Formula  Case  Method  Remark  Forward-switching intrinsic E_c, from the steepest gradient of the energy–polarization path [MV/cm]  Intrinsic E_c from the steepest slope of the path (backward) [MV/cm]
polar orthorhombic (Pca21) HfO₂ with Gd on 6.25% of the cation sites and compensating vacancies on 1.56% of the O sites  (001) epitaxial film, biaxial strain of +2%, alloy modelled by one Hf₃₀Gd₂O₆₃ SQS, spatially uniform switching by oxygen transit through the metal planes, via Pbcm  GGA-PBEsol  the same calculation in r2SCAN+rVV10 missed its lab check; real films switch at far lower fields  17.3  17.1
wurtzite AlN with Ca on 8.33% of the cation sites and Hf on 8.33% of the cation sites  (0001) film at 0% biaxial strain, one quasi-random Al40Ca4Hf4N48 cell, uniform polarization reversal through the layered hexagonal structure  r2SCAN+rVV10  this method missed its lab check; real films switch at far lower fields  31.5  30.0